Calculated properties

With r2SCAN meta-GGA, we obtain for Mn2CoNi9 (P-3m1) a density of states within about 0.4 eV of the Fermi level of 0.702 states/eV per atom, a spin polarisation near the Fermi level of -55.56 % and a largest spin moment on one atom of 3.647 μB.
Calculations on Ga₂AlLa₃Ca₃Si₃ (#5) with HSEsol yield a density of states within about 0.4 eV of the Fermi level of 0.380 states/eV per atom.
With r2SCAN meta-GGA, we obtain for BaSr3Ni4Si4 (I4mm) a density of states within about 0.4 eV of the Fermi level of 0.649 states/eV per atom, a highest zone-centre vibration of the computed cell of 359.1 cm⁻¹ and an energy of mixing from BaNiSi and SrNiSi in the P4/nmm structure of 0.810 meV/atom.
With r²SCAN+D3(BJ)-ATM+SOC, we obtain for IrGaO4 (I41md) a density of states within about 0.4 eV of the Fermi level of 0.338 states/eV per atom.
Calculations on PtFrClF₅ (#8) with r2SCAN meta-GGA yield a density of states within about 0.4 eV of the Fermi level of 0.922 states/eV per atom, a shear modulus (Hill average) of 3.62 GPa, a Young's modulus (Hill average) of 9.82 GPa, a highest zone-centre vibration of the computed cell of 607.4 cm⁻¹, a Poisson's ratio (Hill average) of 0.357 and a longitudinal speed of sound in a polycrystal of 1.738 km/s.
With BEEF-vdW, we obtain for Zn₆ZrHfY₄ (#12) a density of states within about 0.4 eV of the Fermi level of 0.932 states/eV per atom.
With optPBE-vdW, we obtain for YNiSe (#38) a density of states within about 0.4 eV of the Fermi level of 0.525 states/eV per atom.
With r²SCAN+D3(BJ), we obtain for Pt3Au6ZnHg2 (Cmm2) a density of states within about 0.4 eV of the Fermi level of 0.295 states/eV per atom and an energy of mixing from PtAu2Zn and PtAu2Hg in the P4mm structure of 16.46 meV/atom.
With TM, we obtain for Sc6AlSnC2 (Fm-3m) a density of states within about 0.4 eV of the Fermi level of 0.340 states/eV per atom and an energy of mixing from Sc3AlC and Sc3SnC in the Pm-3m structure of -15.53 meV/atom.
With BLYP, we obtain for Al₄CuSi (#141) a density of states within about 0.4 eV of the Fermi level of 0.299 states/eV per atom.
Calculations on Zr₂HfY₃P₆ (#12) with vdW-DF-cx yield a density of states within about 0.4 eV of the Fermi level of 0.370 states/eV per atom.
With DFT (PBEsol), we obtain for W3ZrTi2N6 (P4/mmm) (on the lattice of Hf3ZrTi2N6) a density of states within about 0.4 eV of the Fermi level of 0.590 states/eV per atom.
Calculations on IrRuTiMg (#44) with SCAN+rVV10 yield a density of states within about 0.4 eV of the Fermi level of 0.652 states/eV per atom.
Calculations on AlBiO2 (C2/m) with r2SCAN meta-GGA yield a density of states within about 0.4 eV of the Fermi level of 0.135 states/eV per atom and a highest zone-centre vibration of the computed cell of 609.6 cm⁻¹.
With r²SCAN+D3(BJ), we obtain for TiSe (titanium monoselenide) (#221) a density of states within about 0.4 eV of the Fermi level of 0.527 states/eV per atom.
Calculations on OsMnSi₄ (#123) with AM05 yield a density of states within about 0.4 eV of the Fermi level of 0.390 states/eV per atom.
With DFT (PBEsol), we obtain for NbSi₅C₆ (#156) a density of states within about 0.4 eV of the Fermi level of 0.233 states/eV per atom.
With DFT-LDA, we obtain for Pt₃Si (#140) a density of states within about 0.4 eV of the Fermi level of 0.371 states/eV per atom.
Calculations on ZnGePAs (#8) with r2SCAN meta-GGA yield a density of states within about 0.4 eV of the Fermi level of 0.070 states/eV per atom.
With DFT (PBEsol), we obtain for TiTa₂N₃ (#194) a density of states within about 0.4 eV of the Fermi level of 0.429 states/eV per atom, a shear modulus (Hill average) of 228.7 GPa, a Young's modulus (Hill average) of 555.9 GPa, an elastic constant C11 of 578.7 GPa, an elastic constant C12 of 180.6 GPa and an elastic constant C13 of 167.6 GPa.
Calculations on Re₃TiS₅Te₃ (#156) with rVV10 yield a density of states within about 0.4 eV of the Fermi level of 0.852 states/eV per atom, a shear modulus (Hill average) of 13.26 GPa, a Young's modulus (Hill average) of 35.99 GPa, an elastic constant C11 of 70.98 GPa, an elastic constant C12 of 49.45 GPa and an elastic constant C13 of 22.98 GPa.
With r2SCAN meta-GGA, we obtain for ZnCuLaMg (#44) a density of states within about 0.4 eV of the Fermi level of 0.527 states/eV per atom.
Calculations on Pb₂MgAs₂ (#12) with r2SCAN meta-GGA yield a density of states within about 0.4 eV of the Fermi level of 0.181 states/eV per atom and a highest zone-centre vibration of the computed cell of 196.4 cm⁻¹.
Calculations on Sn₂Ag₂CaBa (#5) with BLYP yield a density of states within about 0.4 eV of the Fermi level of 0.336 states/eV per atom.